DFT results

1. *CH3CH2I → *CH2CH2I + *H over Rh(111): RPBE//rev-vdW-DF2 (remark: a reactant or product has no intact minimum; further bonds break past the saddle) activation barrier from the adsorbed reactant 0.26 eV, energy of the transition state relative to the gas-phase reactant -0.06 eV
2. Ti at the coincidence-lattice interface between Cu(111) and Si-terminated 3C-SiC(111), 1 solute per 0.72 nm², 13:9 surface unit cell match, twist angle 13.9°, SiC strain -1.4% and -1.4%: r²SCAN (remark: this method missed its lab check; an idealized interface, with no sites tried inside the SiC; the conductor would break within itself first) Rice-Wang change in the work of separation per solute atom (negative if embrittling) (solute on the Cu fracture surface) 0.75 eV, change in the work of separation per area (solute on the Cu fracture surface) 0.17 J/m²
3. reduced-density amorphous InGaZnO4 (ρ = 5.53 g cm⁻³), O atom (bonded to 2 In and 1 Zn; 1.98 Å from the defect) at an O vacancy holding two H (charge +2; as one H on metal and a hydroxyl; the missing O was bonded to 4 In; nearest metals In at 2.3 Å, In at 2.3 Å, In at 2.3 Å, In at 2.6 Å and Ga at 3.6 Å): r²SCAN (remark: not checked against measurements; a learned potential made the glass; without the cell's charged background, about 0.2 eV higher per unit of positive charge; with the core hole its sign may differ) initial-state O 1s binding-energy shift (relative to its element's mean in the defect-free film) 0.14 eV, initial-state O 1s binding-energy shift (relative to the same atom without the defect) 0.54 eV
4. glassy In2O3, O atom (bonded to 4 In; 3.04 Å from the defect) at an O vacancy holding one H (charge +1; as H on metal; the missing O was bonded to 3 In; nearest metals In at 2.3 Å, In at 2.7 Å, In at 2.8 Å, In at 2.8 Å and In at 3.6 Å): r²SCAN (remark: such values missed their lab check; a learned potential made the glass) quadrupole coupling C_Q of ¹⁷O -1.33 MHz, field-gradient asymmetry η 0.42
5. densified glassy SiO2, one CO molecule, at the limiting constriction of one model cell, a ring with 7 Si and 7 O, centered 1.92 Å from the closest atom of the gas-free glass, tightest contact O–O at 2.35 Å: PBE0-D3(BJ) on r2SCAN+rVV10 geometries (remark: not checked against measurements; the glass is a bond-switching model) barrier to permeation (highest point of the easiest path through the glass, relative to the free gas) 2.43 eV, barrier to diffusion (highest point of the easiest path through the glass, relative to the lowest site) 2.15 eV
6. bare (010) surface of NiSi (space group Pnma, b < a and b < c), Se atom (bonded to 2 H, and to Ni of the surface) of intact adsorbed H2Se, adsorption density 0.89 nm⁻²: RPBE ΔSCF on r2SCAN+rVV10 geometries (remark: not checked against measurements; the thin slab distorts; the surface is metastable, as it has a lower form; at best metastable, as a reacted form is lower) core-level Se 3d5/2 binding-energy shift (relative to Se bonded to 2 H in gaseous H2Se, after adding the adsorbate-free surface's work function) -1.94 eV
7. isolated system of one neutral germanium atom and one neutral selenium atom, lowest-energy electronic solution found: scalar-relativistic r2SCAN energy of the next electron configuration found above the lowest (0.45 Å apart) 0.66 eV, energy of the next electron configuration found above the lowest (0.5 Å apart) 0.66 eV, energy of the next electron configuration found above the lowest (0.6 Å apart) 0.06 eV, energy of the next electron configuration found above the lowest (0.7 Å apart) 0.68 eV
8. MoP (space group P-6m2), Ru migration by the vacancy mechanism, on P's site, paired with a vacancy of P: PBEsol on r2SCAN geometries (remark: not checked against measurements; an upper bound; a lower path may be missing; activation energies built on it missed their lab check) migration barrier (within the (001) plane) 2.05 eV, upper bound on the migration barrier (in all three dimensions) 3.47 eV, top of the highest hop in which the guest moves (above the lowest guest-vacancy pair) 1.46 eV
9. zinc-blende SiGe (space group F-43m, no. 216), Hg_Si, ordered-alloy cell, N↑ − N↓ equivalent to 2 μB with defect charge 0 and 1 μB with defect charge -1: HSE (remark: the spin is unsure; such values missed their lab check) emission width at 0 K (hole capture at charge -1) 0.05 eV
10. the aqueous equilibrium [TiO(OH)4]²⁻ + H3PO4 ⇌ [Ti(PO4)(OH)3(H2O)]²⁻ + H2O, ligand, in any protonation state: phosphate: ωB97M-V/SMD//B3LYP-D4 with 12 explicit outer waters (remark: not checked against measurements, and ωB97M-V/SMD's mean absolute error on binding constants is 1.8 log units) log10 of the equilibrium constant at 25 °C 12.0, standard Gibbs energy of reaction at 25 °C -68.5 kJ/mol
11. diamond cubic Si (space group Fd-3m, no. 227), O_Si, charge 0, atom: O with 2 Si at 1.69 Å, part of the defect: HSE06 ΔSCF on r2SCAN geometries (remark: such values missed their lab check; one k-point can split like atoms by about 0.3 eV) core-level O 1s binding-energy shift (relative to interstitial O at charge 0) 0.22 eV
12. Br loss from gas-phase TeO2Br2⁺ to give rearranged TeO2Br⁺: ωB97M-V//ωB97X-D3(BJ) (remark: not checked against measurements) dissociation energy at 0 K 0.30 eV
13. the gas-phase reaction Si(OCH3)3(CH2CH2CH3) + SiF(OSiH3)3 → SiF(OCH3)2(CH2CH2CH3) + Si(OCH3)(OSiH3)3, second reactant: a molecular model of a fluoride; surface modeled: silica: PBE0-D3(BJ)//ωB97X-D3(BJ) (remark: not checked against measurements; part of the path wasn't followed, so the barrier may be higher) activation enthalpy at 298 K (from separated reactants, singlet path) 62.2 kJ/mol
14. the aqueous cleavage of the Si-N bond of Si(NH2)3-NHSiH3 (a cluster model of silicon nitride) by H2PO4⁻, 3 further explicit waters, etchant at 1 mol/L, associative path: ωB97M-V/SMD//B3LYP-D4 (remark: this method missed its lab check) Gibbs energy of the product complex relative to the separated reactants (25 °C) -22.3 kJ/mol
15. a free-standing (111) film of 5 cation layers cut from monoclinic (P21/c) ZrO2, with 5 H2O taken up on each face per 49 Å² cell: r2SCAN on r2SCAN+rVV10 geometries (remark: the same calculation in r2SCAN+rVV10 missed its lab check) surface energy (mean of both faces, relative to the crystal and free H2O at 0 K) -0.44 J/m², energy change from the bare film (per H2O taken up, negative if favorable) -1.097 eV
16. decomposition of adsorbed CH3NH2 to adsorbed CH3 and adsorbed NH2 on the Cu(111) surface: harmonic transition-state theory on RPBE//rev-vdW-DF2 log10 of the forward rate constant in s⁻¹ (200 °C) -10.8, log10 of the forward rate constant in s⁻¹ (300 °C) -6.5, log10 of the forward rate constant in s⁻¹ (400 °C) -3.5, log10 of the backward rate constant in s⁻¹ (300 °C, per site at unit coverages) 0.8, log10 of the reaction probability per collision from the gas (300 °C) -21.7